DFT results

r²SCAN+rVV10 gives polar orthorhombic (Pca21) Hf0.5Zr0.5O2 with Yb on 18.8% of the cation sites and compensating vacancies on 4.69% of the O sites (stress-free, one quasi-random Hf13Zr13Yb6O61 cell) (remark: not checked against measurements; the polar phase is strongly distorted) an average high-frequency dielectric constant ε∞ of 4.67.
r2SCAN meta-GGA gives tetragonal (P42/nmc) ZrO2 with Al on 12.5% of the cation sites and compensating vacancies on 3.12% of the O sites, with the dopants filling adjacent cation planes in turn, normal to the polar phase's a axis (Zr28Al4O62 periodic cell, no epitaxial constraint, relaxed lattice) (remark: not checked against measurements; the tetragonal cell is distorted, and is tetragonal only on average) an average high-frequency dielectric constant ε∞ of 4.77.
r2SCAN meta-GGA gives Gd/Nb co-doped tetragonal Hf0.5Zr0.5O2 (P42/nmc) with 12.5% Gd and 12.5% Nb on the cation sites (fully relaxed Hf12Zr12Gd4Nb4O64 supercell, one special quasi-random structure) (remark: not checked against measurements) an average high-frequency dielectric constant ε∞ of 4.94.
HSE06 hybrid DFT predicts that O-deficient, Tm-doped monoclinic ZrO2 (P21/c), 12.5% of cation sites holding Tm and 3.12% of O sites empty for charge neutrality (fully relaxed Zr28Tm4O62 supercell, one special quasi-random structure) (remark: not checked against measurements) has an average high-frequency dielectric constant ε∞ of 4.34.
DFT-LDA gives O-deficient, Be-doped monoclinic HfO2 (P21/c), 6.25% of cation sites holding Be and 3.12% of O sites empty for charge neutrality (fully relaxed Hf30Be2O62 supercell, one special quasi-random structure) (remark: not checked against measurements) an average high-frequency dielectric constant ε∞ of 4.79.
DFT (PBEsol) predicts that polar Pca2₁ HfO2 with cation-site Sc and anion-site H fractions of 3.12% and 1.56% respectively (fully relaxed Hf31ScO63H supercell, one special quasi-random structure) (remark: not checked against measurements) has an average high-frequency dielectric constant ε∞ of 5.14.
r2SCAN meta-GGA gives tetragonal (P42/nmc) HfO2 with Y on 12.5% of the cation sites and compensating vacancies on 3.12% of the O sites, with the dopants filling adjacent cation planes in turn, normal to the polar phase's a axis (Hf28Y4O62 periodic cell, no epitaxial constraint, relaxed lattice) (remark: not checked against measurements; the tetragonal cell is distorted, and is tetragonal only on average) an average high-frequency dielectric constant ε∞ of 4.59.
r2SCAN meta-GGA gives P42/nmc Hf0.5Zr0.5O2 containing 6.25 cation% La, compensating O vacancies on 1.56% and further uncompensated O vacancies on 3.12% of the O sites (fully relaxed Hf15Zr15La2O61 supercell, one special quasi-random structure) (remark: not checked against measurements; the tetragonal cell is distorted, and is tetragonal only on average) an average high-frequency dielectric constant ε∞ of 5.26.
DFT-LDA gives polar orthorhombic (Pca21) Hf0.5Zr0.5O2 with Ca on 6.25% of the cation sites and compensating vacancies on 3.12% of the O sites (stress-free, one quasi-random Hf15Zr15Ca2O62 cell) (remark: not checked against measurements) an average high-frequency dielectric constant ε∞ of 5.18.
HSE06 hybrid DFT gives tetragonal (P42/nmc) HfO2 co-doped with Y on 12.5% and Ti on 6.25% of the cation sites, with compensating vacancies on 3.12% of the O sites (fully relaxed Hf26Y4Ti2O62 supercell, one special quasi-random structure) (remark: not checked against measurements; the tetragonal cell is distorted, and is tetragonal only on average) an average high-frequency dielectric constant ε∞ of 4.40.
DFT-LDA gives tetragonal (P42/nmc) ZrO2 with Sm on 6.25% of the cation sites and compensating vacancies on 1.56% of the O sites (stress-free, one quasi-random Zr30Sm2O63 cell) (remark: not checked against measurements) an average high-frequency dielectric constant ε∞ of 5.53.
r²SCAN+rVV10 gives HfO2:Gd,Nb (12.5 and 12.5 cat%, respectively) in the monoclinic P21/c phase (fully relaxed Hf24Gd4Nb4O64 supercell, one special quasi-random structure) (remark: not checked against measurements) an average high-frequency dielectric constant ε∞ of 4.79.
DFT (PBEsol) predicts that t-Hf0.5Zr0.5O2 (P42/nmc) (film constrained in plane to the (101) net of the polar phase, biaxially strained by -2%, own lowest-energy orientation, alloy modeled by one Hf16Zr16O64 SQS) (remark: not checked against measurements) has an average high-frequency dielectric constant ε∞ of 5.38.
r2SCAN meta-GGA predicts that tetragonal (P42/nmc) ZrO2 (clamped to the polar phase's (001) plane at 0% biaxial strain, in its own lowest orientation) (remark: not checked against measurements) has an average high-frequency dielectric constant ε∞ of 5.05.
DFT (PBEsol) predicts that tetragonal (P42/nmc) Hf0.5Zr0.5O2 with Mg on 3.12% of the cation sites and compensating vacancies on 1.56% of the O sites (clamped to the polar phase's (111) plane at -2% biaxial strain, in its own lowest orientation, one quasi-random Zr16Hf15MgO63 cell) (remark: not checked against measurements; the tetragonal cell is distorted, and is tetragonal only on average) has an average high-frequency dielectric constant ε∞ of 5.22.
DFT-LDA predicts that Pca2₁ ZrO2 with Al on 12.5% and Nb on 12.5% of the cation sites (fully relaxed Zr24Al4Nb4O64 supercell, one special quasi-random structure) (remark: not checked against measurements) has an average high-frequency dielectric constant ε∞ of 5.50.